(2×2)-O_fcc/Ir(111) at θ_O = 0.25, O atom (in C2F3O2; bonded to C, and to Ir of the surface; one of 2 alike) of reacted CF3COOH (split into C2F3O2 (on Ir) and H (on O)), surface coverage 0.98 nm⁻² by RPBE ΔSCF on r²SCAN+rVV10 geometries (remark: not checked against measurements; other products may be lower) => ΔEB(O 1s) relative to C-bonded O in CF3COOH gas with the surface's pre-adsorption work function added -2.05 eV
InGaZnO4 in the amorphous state, Zn atom (bonded to 4 O; 3.95 Å from the defect) at an O vacancy holding one H (charge +1; as H on metal; the missing O was bonded to 2 Ga and 1 Zn; nearest metals Zn at 2.2 Å, Ga at 2.2 Å, Ga at 2.4 Å, Zn at 2.8 Å and Ga at 3.2 Å) by LAK on r²SCAN geometries (remark: such values missed their lab check; a learned potential made the glass) => ⁶⁷Zn C_Q -24.0 MHz
vacant O site near the boundary between non-crystalline Al2O3 and non-crystalline InGaZnO4, 1.4 Å into the amorphous Al2O3 from interface 2, total charge +2, reaction: H in the O vacancy + H on a nearby anion → the vacancy + H2 by HISS (remark: one path at one site in one model; the end differs between HSE06 and r2SCAN; not checked against measurements) => reverse reaction barrier 0.50 eV
C dangling bond with three Si back bonds near the interface of SiO2 on 4H-SiC{0001} polar faces, 0.8 Å into the 4H-SiC from interface 2, the C face, (000-1), of 4H-SiC against SiO2, total charge 0, reaction: C• + H2O → C-OH + H by r²SCAN+rVV10 (remark: one path at one site in one model; the released atom ends up bonded, not free; an end point may not be fully relaxed; not checked against measurements) => reverse reaction barrier 0.78 eV